formula, space group, functional, remark, formation energy [eV per atom]
Hf2GaN, P63/mmc, PET-OMat-S (machine-learned potential), -, -1.15
Ge3As4, Fd-3m, r²SCAN+SOC, -, 0.26
orthorhombic Sn2S3Se, Imm2, PBEsol, -, -0.42
tetragonal zinc aluminum selenide, P-42m, PET-OMAD-S (machine-learned potential), -, -0.79
hexagonal indium(I) oxide, P63mc, optB86b-vdW, doubtful: it includes the strain energy of another functional's geometry, -0.77
monoclinic Sn2Pt2S6TeSe, Cm, HSE06+D3(BJ), -, -0.53
rhombohedral Ti2Au2C, R-3m, MACE-MPA-0 (machine-learned potential), -, -0.59
tetragonal YCu2GeAs, I4mm, HSE06, -, -0.59
tetragonal Zr2Ti2PbSb, I4mm, r2SCAN, -, -0.50
SbSO, I4/mmm, HSE06, -, -0.60
rhombohedral Rb5CuSbAs, R3m, r2SCAN, -, -0.44
trigonal Ga3BN3As, P3m1, PBEsol, -, -0.17